rutile cell of 8 TiO2 formula units in which germanium replaces 1 of the titanium atoms, (001) epitaxial film at a biaxial misfit strain of +2%, P-1 phase / r²SCAN+rVV10 (remark: not checked against measurements) / share of O in the valence band edge 0.96 / share of Ti in the conduction band edge 0.91 / share of O in the conduction band edge 0.07